DFT results

Calculations on NiAs-type TiSe (P63/mmc) with DFT (PBE) yield a softest optical mode frequency at q = 0 (negative if unstable) of 166.1 1/cm.

Calculations on NbGeO4 (Cmmm) with DFT (PBE) yield a softest optical mode frequency at q = 0 (negative if unstable) of 137.2 1/cm.

With DFT (PBE), we obtain for ordered InGa0.5Al0.5O3 (P-6m2) a softest optical mode frequency at q = 0 (negative if unstable) of 85.54 1/cm.

With DFT (PBEsol), we obtain for InAlN2 (Cm) (+1.6% biaxial strain in the (001) plane, other dimensions held) a softest optical mode frequency at q = 0 (negative if unstable) of 93.54 1/cm.

Calculations on RhCo2 (P-3m1) with PET-OMat-S (machine-learned potential) yield a softest optical mode frequency at q = 0 (negative if unstable) of 108.7 1/cm.

Calculations on tungstenite (tungsten(IV) sulfide) (P63/mmc) with r2SCAN+rVV10 yield a softest optical mode frequency at q = 0 (negative if unstable) of 25.17 1/cm.

Calculations on ordered Mg0.5Zn0.5Se0.25Te0.75 (Pmm2) (under +5.4% shear between [001] and [010]) with DFT (PBE) yield a softest optical mode frequency at q = 0 (negative if unstable) of 47.61 1/cm.

Calculations on CdHgTe2 (P3m1) (+1% biaxial strain in the (0001) plane) with PET-MAD-S 1.6+D3(BJ) (machine-learned potential) yield a softest optical mode frequency at q = 0 (negative if unstable) of 24.75 1/cm.

With GFN1-xTB (tight binding), we obtain for Bi5AsSe3Te3 (P3m1) a softest optical mode frequency at q = 0 (negative if unstable) of -79.32 1/cm.

Calculations on Cd6S4SeTe (P3m1) with PET-OMat-S (machine-learned potential) yield a softest optical mode frequency at q = 0 (negative if unstable) of 21.53 1/cm.

With r2SCAN+rVV10, we obtain for Hf2ZrSe6 (P-31m) a softest optical mode frequency at q = 0 (negative if unstable) of 57.35 1/cm.

Calculations on Na6SbBi (P-6m2) (+0.5% axial strain in the [1-100] direction) with PET-MAD-S 1.6 (machine-learned potential) yield a softest optical mode frequency at q = 0 (negative if unstable) of 34.99 1/cm.

With DFT (PBEsol), we obtain for Al2AsSb (P3m1) (-1% biaxial strain in the (0001) plane) a softest optical mode frequency at q = 0 (negative if unstable) of 51.68 1/cm.

Calculations on Mo3Nb3CN5 (P4mm) with PET-OMat-S (machine-learned potential) yield a softest optical mode frequency at q = 0 (negative if unstable) of 39.35 1/cm.

With PET-OMat-S (machine-learned potential), we obtain for FeMnB (Ima2) a softest optical mode frequency at q = 0 (negative if unstable) of 189.4 1/cm.

Calculations on wurtzite CdSe (P63mc) with DFT (PBEsol) yield a softest optical mode frequency at q = 0 (negative if unstable) of 32.70 1/cm.